Q: What does r2SCAN give for cubic GaInScY [F4̄3m]?
A: The g(E_F) is 0.48 per eV per atom.

Task: estimate the r2SCAN result for monoclinic Bi₂Pd₈Se [C2/m].
Answer: g(E_F) 0.40 per eV per atom

Task: estimate the r2SCAN result for tetragonal ZnPtLaGe₂ [P4/nmm].
Answer: g(E_F) 0.29 per eV per atom

Q: What does r2SCAN give for monoclinic PtSc₆As₂Se₃ [C2/m]?
A: The g(E_F) is 0.52 per eV per atom.